Calculated properties

DFT (r2SCAN) run on titanium platinum silicide TiPt₃Si₄ (Pm, #6) finished: DOS within ~0.4 eV of EF = 0.443 states/eV per atom
HSE06@PBE run on sodium cadmium tin sulfide Na₂CdSnS₄ (I4̄2m, #121), (001) facet, 9.9 Å thick film finished: computed band gap Eg = 1.28 eV